Within HSE06 ΔSCF on r2SCAN+rVV10 geometries, a surface Cu atom (bonded to H and O; 0.8 Å below the adsorbate-free surface's top heavy atom) beside reacted trisilylamine (split into H8NSi3 (on Cu and O) and H (on Cu)) on clean (111) surface of Cu2O (adsorbed at an areal density of 0.81/nm²) (remark: its lab check passed, but had no case like this; another termination may be more stable; the surface is metastable, as it has a lower form; its calibration, in a metal, may not carry over; other products may be lower; less sure for a transition metal in a compound) is found to have a Cu 2p3/2 binding energy (referenced to the vacuum level of the adsorbate-free surface, calibrated to one measured line) of 937.68 eV.

Within RPBE ΔSCF on r2SCAN+rVV10 geometries, a surface Cu atom (bonded to 8 Cu, and to C and Al of the adsorbate; 0.1 Å above the adsorbate-free surface's top heavy atom) beside the adsorbed product of the step AlMe* → Al* + Me* (earlier: AlMe3 monomer dissociates at its bond to Me, then the fragment gives Me to the face) on pristine Cu(111) (adsorbed at an areal density of 1.14/nm²) (remark: its lab check passed, but had no case like this; the product may have lower forms) is found to have a Cu 2p3/2 core-level binding energy (CLBE, Fermi-level reference, aligned to one measured peak) of 932.79 eV and a ΔBE(Cu 2p3/2) vs. the substrate peak of -0.02 eV.